Calculations on the reaction MoF5* + BH2* → MoF4* + BH2F* on Mo(110) precovered with 23.2 B per nm² (lateral cell area: 1.12 nm²) with optB88-vdW//rev-vdW-DF2 (remark: the same calculation in rev-vdW-DF2 missed its lab check on clean surfaces' barriers; an adsorbed state may be short-lived; a ligand has nearly left the adsorbed molecule; a bond is so stretched that an adsorbate may be little more than its pieces; the barrier may be too low, as DFT didn't follow the whole path; only an estimate, as no saddle converged; further bonds break past the saddle) yield a reverse activation barrier from the separately adsorbed products of 1.94 eV.